DFT results

[DD-PBE0 on HSE06 geometries] wurtzite AlN [P63mc], O on N's site next to Ti on Al's site, charge 0, spin 1, about Cs symmetry, nucleus: Al with 4 N at 1.84 to 1.90 Å, 3.16 Å from the atom with the most spin, mean of 2 alike: e²qQ/h of ²⁷Al = -3.58 MHz, integrated spin magnetization in the atom's Voronoi volume = 0.008 electrons